Simulation summary

We ran r²SCAN on MgAu7Al2 in No. 139 and found that its density of states within about 0.2 eV of the Fermi level is 0.275 states/eV per atom.
When the (11-20) facet of AgCuAl4 in No. 156 (7.1 Å film) is calculated with HISS (remark: doubtful), the density of states within about 0.2 eV of the Fermi level is 0.271 states/eV per atom.
We ran GGA-PBEsol on the (110) facet of Sr4Ca3 in No. 139 (9.7 Å film) and found that its density of states within about 0.2 eV of the Fermi level is 1.337 states/eV per atom.
When a (11-20) surface slab of Pt7Ni2 (about 7 Å thick ({211} on the underlying cubic axes), with Pd for the outermost Pt) is calculated with LDA, the density of states within about 0.2 eV of the Fermi level is 1.916 states/eV per atom, the spin polarisation near the Fermi level is -32.10 % and the largest spin moment on one atom is 0.835 μB.
We ran r²SCAN on the (10-10) surface of Y6AlTe2 in P-62m (14.2 Å film) and found that its density of states within about 0.2 eV of the Fermi level is 1.065 states/eV per atom.
When AgCu8 in R-3 is calculated with r²SCAN+D4, the density of states within about 0.2 eV of the Fermi level is 0.285 states/eV per atom.
We ran r²SCAN on the (110) facet of Sr3In4Ge2 in No. 12 (4.3 Å film) and found that its density of states within about 0.2 eV of the Fermi level is 0.547 states/eV per atom.
When a (110) surface slab of ThAu2In (about 12 Å thick) is calculated with HSE, the density of states within about 0.2 eV of the Fermi level is 0.434 states/eV per atom.
We ran HSE on the (0001) facet of Ir7Rh2 in No. 162 (13.2 Å film) and found that its density of states within about 0.2 eV of the Fermi level is 0.769 states/eV per atom.
When the (001) facet of Au6CuAl2 in No. 69 (6.2 Å film) is calculated with GGA-PBEsol (remark: doubtful), the density of states within about 0.2 eV of the Fermi level is 0.355 states/eV per atom.
When the (10-10) facet of Be2Ru in No. 194 (7.5 Å film) is calculated with HSE, the density of states within about 0.2 eV of the Fermi level is 0.396 states/eV per atom.
When PdTe in No. 160 is calculated with GGA-PBEsol, the density of states within about 0.2 eV of the Fermi level is 0.440 states/eV per atom.
We ran SG4 on the (110) facet of MgRuIrSn in No. 216 (6.7 Å film) and found that its density of states within about 0.2 eV of the Fermi level is 0.894 states/eV per atom.
When Sc5Ag4Al in No. 123 is calculated with LDA, the density of states within about 0.2 eV of the Fermi level is 0.799 states/eV per atom.
When Zr3In2Al in No. 123 is calculated with LDA, the density of states within about 0.2 eV of the Fermi level is 0.768 states/eV per atom.
When the (110) facet of Co2Ni2GeSi3 in No. 42 (8.8 Å film) is calculated with HSE, the density of states within about 0.2 eV of the Fermi level is 0.156 states/eV per atom and the largest spin moment on one atom is 1.555 μB.
When a (110) surface slab of InGaBi2 (about 13 Å thick (on the ordered crystal's own axes), with P for the outermost Bi) is calculated with HSE (remark: doubtful), the density of states within about 0.2 eV of the Fermi level is 0.328 states/eV per atom.
When the (10-10) surface of La3AuAl3Si2 in P-62m (12.5 Å film) is calculated with mBEEF, the density of states within about 0.2 eV of the Fermi level is 0.378 states/eV per atom.
When the (110) facet of ScZrIrAg in No. 216 (7.0 Å film) is calculated with GGA-PBEsol, the density of states within about 0.2 eV of the Fermi level is 0.747 states/eV per atom.
We ran r²SCAN+SOC on the (100) facet of Pt4Pd4Bi in No. 139 (4.2 Å film) and found that its density of states within about 0.2 eV of the Fermi level is 1.293 states/eV per atom.
When the (111) surface of TbB6 in Pm-3m (7.1 Å film) is calculated with PBEsol+SOC, the density of states within about 0.2 eV of the Fermi level is 0.983 states/eV per atom, the largest spin moment on one atom is 5.605 μB and the largest orbital moment on one atom, in size is 1.807 μB.
When ZrTiN2 in No. 141 is calculated with SCAN+rVV10, the density of states within about 0.2 eV of the Fermi level is 0.397 states/eV per atom.
When the (110) facet of La2CoPtGe4 in No. 38 (4.6 Å film) is calculated with HSE12s, the density of states within about 0.2 eV of the Fermi level is 0.447 states/eV per atom.
We ran r²SCAN on the (110) facet of CoAgAl2 in No. 225 (4.2 Å film) and found that its density of states within about 0.2 eV of the Fermi level is 0.754 states/eV per atom.